DFT results

compound	symmetry	functional	mean distance between the niobium site and the 10 closest atoms [Å]
NbMoGe4	C2/m	r2SCAN meta-GGA	2.764